Calculations on an O atom (bonded to 1 In and 2 Ga; 3.57 Å from the defect) at an O vacancy holding one H (charge -1; as H on metal; the missing O was bonded to 2 In and 2 Zn; nearest metals Zn at 1.8 Å, Zn at 2.0 Å, In at 2.1 Å, In at 2.6 Å and Zn at 3.8 Å) in amorphous-phase InGaZnO₄ with HSE06 on r²SCAN geometries (remark: such values missed their lab check; a learned potential made the glass; it may ionize in a larger cell; metals trap two of the electrons, and in HSE06 such forms are almost never as stable as charge +1) yield a C_Q(¹⁷O) of 5.14 MHz.